DFT results

Task: estimate the BEEF-vdW result for Ca2SrTi2O7 (I4/mmm, #139).
Answer: calculated smallest direct gap 2.208 eV

Task: estimate the PET-OMat-S+D3(BJ) (machine-learned potential) result for ordered Sr0.5Ca0.5O (R-3m, #166).
Answer: shear modulus (Hill average) 64.75 GPa, Young's modulus (Hill average) 159.6 GPa, elastic constant C11 180.4 GPa, elastic constant C12 56.82 GPa, elastic constant C13 59.08 GPa and elastic constant C33 184.1 GPa

Q: What does r2SCAN+D3(BJ) give for VSn (Cmmm, #65)?
A: The calculated band gap is 0.00 eV.

Q: What does GGA-PBEsol give for TiWAl (Fmm2)?
A: The volume is 15.6 Å³ per atom.

Q: What does PET-OMAD-S+D3(BJ) (machine-learned potential) give for ordered Mg0.4Zn0.6Se0.2Te0.8 (R3m, #160)?
A: The lowest optical phonon at the zone centre (negative if imaginary) is 23.70 cm⁻¹, the mean lattice thermal conductivity at 300 K is 6.784 W/(m K), the lattice thermal conductivity across the c axis at 300 K is 7.754 W/(m K) and the mean lattice thermal conductivity at 300 K with a single isotope of each element is 7.009 W/(m K).

Task: estimate the HSE result for Pb2Cd3SSe4 (Imm2, #44).
Answer: calculated smallest direct gap 1.772 eV

Task: estimate the r²SCAN result for MgInAlO4 (R3m, #160) (+3% uniaxial strain parallel to [0001]) (remark: without LO-TO splitting).
Answer: top optical phonon 686 cm⁻¹

Q: What does r²SCAN give for Ti4Fe (I4/m, #87) ((001) plane strained biaxially by +1.6%)?
A: The volume is 15.7 Å³ per atom.

Q: What does r²SCAN give for Ga2AlSb3 (P3m1, #156)?
A: The volume is 29.1 Å³ per atom.

Q: What does r²SCAN give for Pd5Sn7 (I4mm, #107) (-3% uniaxial strain parallel to [100]) (remark: without LO-TO splitting)?
A: The top optical phonon is 203 cm⁻¹.

Task: estimate the SG4 result for PbSn3TeSe3 (Amm2, #38).
Answer: energy of formation -0.43 eV per atom

Task: estimate the HSE result for La2ZnO4 (I4/mmm, #139).
Answer: bulk modulus 134 GPa

Q: What does GGA-PBEsol give for TiTaGaAl (Pmmm)?
A: The bulk modulus is 149 GPa.

Q: What does r²SCAN give for BaCaBeSb2 (Cmc2_1, #36) (pressure: 1.5 GPa)?
A: The longest distance from Be to its first shell of neighbours is 2.676 Å and the change in volume is -3.420 %.

Task: estimate the GGA-PBEsol result for ScTiCu4ZnAl (P4/mmm, #123).
Answer: energy of formation -0.31 eV per atom

Q: What does HSE give for Ir2CuZn (P4mm) (+1.5% uniaxial strain along [100], other dimensions held)?
A: The density of states within about 0.2 eV of the Fermi level is 0.470 states/eV per atom, the mean Fermi velocity is 4.897 10⁵ m/s, the energy relative to the unstrained cell is 3.801 meV/atom and the uniaxial stress, positive in tension is 5.929 GPa.